Simulation summary

formula  space group  method  result
ordered Ag$_2$ZnSiSe$_{2.5}$S$_{1.5}$  P1, #1  r²SCAN  average electron effective mass 0.17 m_e
ordered In$_{0.5}$Ga$_{0.25}$Al$_{0.25}$Sb$_{0.25}$P$_{0.75}$  P1, #1  HISS+SOC  calculated energy band gap 1.68 eV
Ta$_2$Mo$_4$C$_3$N$_3$  P3m1, #156  HSE  electronic DOS in a window of about ±0.4 eV centered on the Fermi energy 0.275 states/eV per atom
FeCN2  P-6m2  GGA-PBEsol  calculated energy band gap 0.00 eV